Calculated properties

RhLaGeSi (P2₁/m) / r2SCAN / ρλ figure of merit along the worst transport axis: 27.1 ×10⁻¹⁶ Ω m²
Ga₂InSr₈ (Imm2) / r2SCAN / ρλ figure of merit along the worst transport axis: 130 ×10⁻¹⁶ Ω m² / transport spin polarization: 98 %